Computed values

reaction Ru(hfac)2(CO)2* → Ru(hfac)(CO)2* + hfac* on Ru(0001) precovered with 3.8 NH per nm², 1.59 nm² cell, hfac: hexafluoroacetylacetonate | optB88-vdW//rev-vdW-DF2 (remark: the same calculation in rev-vdW-DF2 missed its lab check on clean surfaces' barriers; any barrier to entering the layer is left out; DFT didn't follow the whole path) | transition-state energy referenced to the vapour-phase reactant: -2.19 eV
dissociation of adsorbed MoOCl4 into adsorbed MoOCl3 and Cl on H-precovered Mo(321) (10.8 H atoms per nm²), surface cell area 1.11 nm² | rev-vdW-DF2 (remark: this method missed its lab check on clean surfaces' barriers; any barrier to entering the layer is left out) | transition-state energy referenced to the vapour-phase reactant: -5.18 eV
(CH3)3CNH2* → CH3C(CH2)(CH3)NH2* + H* on Ir(111) precovered with 1.9 hfac nm⁻², 1.61 nm² cell, hfac: hexafluoroacetylacetonate | rev-vdW-DF2 (remark: this method missed its lab check on clean surfaces' barriers; any barrier to entering the layer is left out) | transition-state energy referenced to the vapour-phase reactant: -1.35 eV